Simulation summary

1. CrRhPt₄ (Cm): PET-OMat-S (machine-learned potential) bulk modulus K 213 GPa
2. Ba₂Sr₄Bi₃O₂ (I4/mmm): MACE-MPA-0 (machine-learned potential) bulk modulus K 29 GPa